{"formula": "Ni₂AlSi₂Ge", "sg": "P2₁, no. 4", "xc": "HSEsol+SOC", "remark": "doubtful: it includes the strain energy of another functional's geometry", "excess enthalpy over a mechanical mixture of C2221 Ni₂AlGe₃ and C2221 Ni₂AlSi₃ [meV/atom]": 4.766}